DFT results

* Si(100)-(2×1):F with one F on each dimer atom, etch step (*Si)SiF3 + *Ge-F → *Si + *Ge + SiF4(g) (SiF4 leaving, with a neighbour's F; once the site has reacted with 2 F2; Ge in place of one of the site's Si neighbours), simulation cell with a 1.18 nm² cross-section parallel to the surface: RPBE//r2SCAN+rVV10 (remark: r2SCAN+rVV10 missed its lab check on barriers) barrier height 0.50 eV, reverse barrier from the adsorbed products 1.46 eV
* (101) surface of α-cristobalite SiO2 with 4.9 Cl/nm², etch step (*O)3SiCl + H2O(g) → (*O)3Si(OH) + HCl(g) (H2O replacing Cl), simulation cell with a 1.63 nm² cross-section parallel to the surface: HSE06-D3(BJ)//r2SCAN+rVV10 (remark: r2SCAN+rVV10 missed its lab check on barriers; a higher saddle may lie on the way) activation energy E_a, referenced to the adsorbed state 0.86 eV, E_TS relative to the separated reactants 0.65 eV, reverse barrier from the adsorbed products 1.04 eV, overall energy barrier, desorption included (largest energy rise from any state to any later state) 0.86 eV